We ran r2SCAN with semicore states on a Zn atom (bonded to 4 O at 1.91 to 2.13 Å) in a-InGaZnO4 obtained at a quenching rate of 270 K ps⁻¹ (defect-free quenched configuration #8) (remark: such values missed their lab check; a learned potential made the glass; the sign means little, as η is near 1) and found that its ⁶⁷Zn NQCC (C_Q) is 26.6 MHz.
When a Zn atom (neighbours O at 1.91, 1.92 and 2.00 Å; H at 1.69 Å; nearest metal In at 3.02 Å; 1.69 Å from the defect) at an O vacancy holding two H (charge 0; as two H on metals; the missing O was bonded to 3 In and 1 Zn; nearest metals In at 2.1 Å, Zn at 2.3 Å, In at 2.5 Å, In at 2.6 Å and Zn at 3.4 Å) in amorphous oxide with a metal composition of In:Ga:Zn = 1:1:2 is calculated with r2SCAN (remark: such values missed their lab check; a learned potential made the glass; includes a lasting rearrangement of the glass), the ⁶⁷Zn NQCC (C_Q) is 33.4 MHz and the η (EFG) is 0.67.
We ran LAK on r2SCAN geometries on a Zn atom (bonded to 5 O; 3.61 Å from the defect) at an O vacancy (charge 0; the missing O was bonded to 1 In, 1 Ga and 1 Zn; nearest metals Ga at 1.4 Å, In at 1.8 Å, Zn at 2.5 Å, In at 3.5 Å and In at 3.5 Å) in amorphous oxide with a metal composition of In:Ga:Zn = 1:1:4 (remark: such values missed their lab check; a learned potential made the glass) and found that its ⁶⁷Zn NQCC (C_Q) is 7.2 MHz.
We ran HSE06 on r2SCAN geometries on a Zn atom (bonded to 3 O; to 4 O without the defect; 1.87 Å from the defect) at an O vacancy (charge 0; the missing O was bonded to 1 In, 1 Ga and 2 Zn; nearest metals Ga at 1.7 Å, Zn at 1.7 Å, Zn at 1.9 Å, In at 2.8 Å and Ga at 3.5 Å) in amorphous oxide with a metal composition of In:Ga:Zn = 1:3:6 (remark: such values missed their lab check; a learned potential made the glass) and found that its ⁶⁷Zn NQCC (C_Q) is 25.7 MHz.